| formula | symmetry | theory | formation energy [eV/atom] |
|---|---|---|---|
| Zr₂MgNa₂Se₆ | C2/m, No. 12 | r2SCAN+rVV10 | -1.53 |